First-principles data

## clean amorphous HfO<sub>2</sub>, tricarbonyl(trimethylenemethane)ruthenium adsorbed on a full inhibitor layer of butanethiol (bound by BuSH → C4H9S* + H*; 0.8 per nm²), 1.19 nm² surface unit cell
transition-state theory on rev-vdW-DF2//r²SCAN+rVV10 results
remark: not checked against measurements; one patch of a glass that a learned potential made; with estimated vibrations
Arrhenius activation energy of molecular desorption (250 °C): 0.88 eV
log10 of the rate constant of molecular desorption in s⁻¹ (150 °C): 6.6
log10 of the rate constant of molecular desorption in s⁻¹ (250 °C): 8.6
log10 of the rate constant of molecular desorption in s⁻¹ (350 °C): 9.9

## pristine Ru(0001), reaction [C4H10Si]* + Ru(tmm)(CO)3 → [C4H10Si]Ru(tmm)(CO)2* + CO (Ru(tmm)(CO)3 = tricarbonyl(trimethylenemethane)ruthenium) at a full inhibitor layer of butylsilane (bound by SiH3(nBu) → SiC4H10* + H2; 6.3 per nm²), 1.57 nm² surface unit cell
r²SCAN+rVV10 results
remark: not checked against measurements; from a constrained structure, not a true saddle; the reference layer relaxed to a lower form
transition-state energy (relative to the separated reactants): 9.20 eV
activation barrier (from the adsorbed state): 9.58 eV

## bare TiN(100), reaction MoCl5 → MoCl4* + Cl* at a full inhibitor layer of benzoic acid (bound by PhCOOH → C7H5O2* + ½ H2; 5.6 per nm²), 1.78 nm² cell, gas at 10 Pa
transition-state theory on rev-vdW-DF2//r²SCAN+rVV10 results
remark: not checked against measurements; a surface atom is drawn up, over an unknown barrier; each molecule is taken to wait as the bound ion; from a constrained structure, not a true saddle; the adsorbed precursor is ionized, so this holds only at about one per cell; with estimated vibrations
Arrhenius activation energy of the reaction from the adsorbed state (400 °C): 6.33 eV
log10 of the rate constant of the reaction from the adsorbed state in s⁻¹ (400 °C): -36.6

## amorphous SiO2 with 4.1 OH per nm², reaction O-[C3H9Si]* + TiBr4 → O-TiBr3* + [C3H9Si]Br at a full inhibitor layer of (dimethylamino)trimethylsilane (bound by SiMe3(NMe2) + H* → SiC3H9* + C2H7N; 2.8 per nm²), 1.45 nm² cell
r²SCAN+rVV10 results
remark: one patch of a glass that a learned potential made; the slab has a lower form
Bader charge of the reacting O atom at the transition state: -1.50 e
Bader charge of the reacting Si atom at the transition state: 2.79 e
Bader charge of the reacting Ti atom at the transition state: 1.98 e
Bader charge of the reacting Br atom at the transition state: -0.54 e